## α-Ga2O3 (R-3c) with Cl on 2.08% of the O sites (1.3×10²¹ cm⁻³), periodic array of neutral dopants, at the undoped r2SCAN lattice, no spin-orbit coupling
TASK on r2SCAN geometries results
remark: not checked against measurements
number of free electrons per dopant: 1

## MgZn7Se8 in F-43m, interstitial F, an ordered alloy
HSE06 results
remark: a lower state may be missing; this method missed its lab check
highest stable charge: 1 e
lowest stable charge: -1 e

## amorphous HfO2 bearing 6.7 OH groups per square nanometer, Al atom (bonded to C and 2 Cl, and to 2 O of the surface) of intact adsorbed AlMeCl2, coverage = 0.84/nm2
PBEsol ΔSCF on r2SCAN+rVV10 geometries results
remark: not checked against measurements; one small patch, and a learned potential made the glass; partly dissociated, with a bond stretched by over 18%
core-level Al 2p3/2 binding-energy shift (relative to Al bonded to C and 2 Cl in gaseous AlMeCl2): -3.04 eV

## Al2O3 on (001)-oriented Si, O atom (bonded to 1 H at 0.98 Å and 2 Al at 1.86 to 1.93 Å; bonded to the added H; 2.3 Å into the amorphous Al2O3 from the interface) at an O vacancy with added 2 H (charge +2; 1.0 Å into the amorphous Al2O3 from the interface) in a stack
PBEsol ΔSCF on HSE06 geometries results
remark: atoms' shifts narrowly missed their lab check; one small model of the interface; includes a wider rearrangement of the stack; the passivant doesn't stay bonded at the defect
core-level O 1s binding-energy shift (relative to the same atom without the defect): 2.31 eV
initial-state part of the O 1s shift (relative to the same atom without the defect): 2.07 eV
final-state (screening) part of the O 1s shift (relative to the same atom without the defect): 0.24 eV